Simulation summary

NbW₉ (R3̄m), partner: Zn(0001) by r2SCAN+rVV10 -> work of adhesion to Zn(0001) by r2SCAN+rVV10 3.64 J/m², wetting ratio with Zn(0001) by r2SCAN+rVV10 3.06